DFT results

Task: estimate the HISS result for a singly coordinated O bonded to one Al near the a-Al₂O₃/monolayer MoS₂ interface (distance from interface 2 into the amorphous Al₂O₃: 0.3 Å) (remark: one site in one model; a nearby site is lower; a lower state of another sort isn't counted; includes a wider rearrangement of the stack; not converged with the cell's size; the same calculation in HSE06 missed its lab check).
Answer: trap level Et(+1/-1) measured from EV of the MoS₂ monolayer 1.67 eV